Computed values

a Si dangling bond (backed by three O) near the interface of nitrided SiO2 on Si0.75Ge0.25(110) strained to Si, 6.1 Å into the amorphous SiO2 from interface 1, Fermi level at the VBM of Si0.75Ge0.25, against H2 molecules
functional: DFT-r2SCAN
remark: one site in one model; a lower electronic state wasn't relaxed; not checked against measurements
defect formation energy from the H-passivated site, charge state -1: 3.26 eV

(111) silicon with a SiO2 overlayer, Si dangling bond (backed by three Si, a centre of the Pb family) near the interface, 0.8 Å into the Si from interface 2, Fermi level at the VBM of Si, against H2 molecules
functional: DFT-HSE06
remark: one site in one model; not checked against measurements
defect formation energy from the H-passivated site, charge state +1: 1.12 eV
defect formation energy from the H-passivated site, charge state 0: 1.21 eV
defect formation energy from the H-passivated site, charge state -1: 2.17 eV

a C dangling bond (backed by three Si) near the interface of SiO2 on 4H-SiC(11-20), 0.9 Å into the 4H-SiC from interface 2, Fermi level at the VBM of 4H-SiC, against H2 molecules
functional: DFT-HSE06
remark: one site in one model; not checked against measurements
defect formation energy from the H-passivated site, charge state +1: 2.16 eV
defect formation energy from the H-passivated site, charge state 0: 2.05 eV
defect formation energy from the H-passivated site, charge state -1: 3.99 eV

a Si dangling bond (backed by three Si) near the interface of Al-doped HfO2/SiO2 on Si(001), 0.7 Å into the Si from interface 1, the upper (001) face of Si against SiO2, Fermi level at the VBM of Si, against H2 molecules
functional: HISS
remark: one site in one model; not checked against measurements
defect formation energy from the H-passivated site, charge state +1: 1.06 eV
defect formation energy from the H-passivated site, charge state 0: 1.18 eV
defect formation energy from the H-passivated site, charge state -1: 2.38 eV

•N≡Si2Ga center near the Si3N4 interface with polar GaN surfaces, 1.1 Å into the amorphous Si3N4 from interface 1, the Ga face, (0001), of GaN against Si3N4, Fermi level at the VBM of GaN, against H2 molecules
functional: DFT-r2SCAN
remark: one site in one model; not checked against measurements
defect formation energy from the H-passivated site, charge state +1: 1.20 eV
defect formation energy from the H-passivated site, charge state 0: 1.70 eV
defect formation energy from the H-passivated site, charge state -1: 2.84 eV

threefold-coordinated Ge with two Si and one Ge neighbours and an unpaired dangling bond, near SiO2 on relaxed Si0.5Ge0.5(001), 0.5 Å into the Si0.5Ge0.5 from interface 2, Fermi level at the VBM of Si0.5Ge0.5, against H2 molecules
functional: HISS
remark: one site in one model; not checked against measurements
defect formation energy from the H-passivated site, charge state +1: 1.48 eV
defect formation energy from the H-passivated site, charge state 0: 1.10 eV
defect formation energy from the H-passivated site, charge state -1: 1.54 eV

•Ga≡N3 defect near the interface of SiO2 on polar-face GaN, 0.6 Å into the GaN from interface 1, the Ga face, (0001), of GaN against SiO2, Fermi level at the VBM of GaN, against H2 molecules
functional: DFT-HSE06
remark: one site in one model; not checked against measurements
defect formation energy from the H-passivated site, charge state +1: -1.91 eV
defect formation energy from the H-passivated site, charge state 0: 1.02 eV
defect formation energy from the H-passivated site, charge state -1: 4.60 eV

O dangling bond with a single Al back neighbor near the interface of an amorphous Al2O3 film on monolayer WSe2, 1.2 Å into the amorphous Al2O3 from interface 2, Fermi level at the VBM of monolayer WSe2, against H2 molecules
functional: r2SCAN+rVV10
remark: one site in one model; the defect moves or rebonds away from this site; not checked against measurements
defect formation energy from the H-passivated site, charge state -1: 1.28 eV